* La$_5$NO$_2$S$_4$ (C2/m, monoclinic): SevenNet-0 (machine-learned potential) volume 22.2 Å³/atom
* NaAgZnCdIn$_2$S$_6$ (Pm, monoclinic): r²SCAN volume 24.5 Å³/atom
* Ga$_6$PSb$_5$ (C2, monoclinic): r²SCAN volume 27.2 Å³/atom
* SrPtAgGa$_2$ (P4/nmm, tetragonal): r²SCAN volume 20.8 Å³/atom
* Pd$_6$MnNiS$_8$ (P2/m, monoclinic): PBEsol volume 16.6 Å³/atom
* Ba2YInAg2S2Se4 (C2/m): MACE-MPA-0 (machine-learned potential) volume 26.4 Å³/atom
* Sc$_2$CS (P6$_3$/mmc, hexagonal): PBEsol volume 14.9 Å³/atom
* ordered Nb$_3$Se$_{0.5}$S$_{0.5}$ (Pm$\bar{3}$, cubic): SevenNet-l3i5 (machine-learned potential) volume 16.8 Å³/atom
* Fe$_3$As (Pm$\bar{3}$m, cubic): PBEsol volume 11.6 Å³/atom
* Yb2H2BrCl (P4mm): r²SCAN volume 17.9 Å³/atom
* MgMo$_2$Ni$_2$Rh (I4mm, tetragonal): r²SCAN volume 13.6 Å³/atom
* Fr2WOCl5 (I4mm): PET-MAD-S 1.6 (machine-learned potential) volume 29.8 Å³/atom
* BeHg$_4$Se$_3$S$_2$ (Imm2, orthorhombic): PBEsol volume 24.7 Å³/atom
* Sc$_2$AlB$_3$N$_6$ (P31m, trigonal): vdW-DF3-opt2 volume 9.5 Å³/atom
* TiMo6 (Fmmm): r²SCAN volume 15.7 Å³/atom
* orthorhombic copper germanide: SevenNet-0 (machine-learned potential) volume 12.8 Å³/atom